Formula  Case  Theory  Remark  Mean ICOHP per Br–In bond, added Br with 1 In neighbours [eV]  Mean Br-In bond order (ICOBI) for added Br bonded to 1 In
surface obtained by adsorbing 6.8 HBr per nm² on the bare (111) face of bixbyite-structured In2O3  1.78 nm² cell  r²SCAN+rVV10  a rebuilt layer, which a real surface needn't reach; from a provisional projection  -5.13  0.81